DFT results

Crystal & Symmetry & Case & Theory & Result \\
\hline
RuNi & P3m1 & - & RPBE & average DOS within approximately ±0.2 eV of the Fermi level 1.523 states/eV per atom; spin polarization ratio near the Fermi energy -10.51 %; maximum spin magnetic moment on a single atom 0.382 μ_B \\
orthorhombic FeB$_4$ & - & +1.5% biaxial strain parallel to (010) & DFT (PBE) & average DOS within approximately ±0.2 eV of the Fermi level 0.312 states/eV per atom \\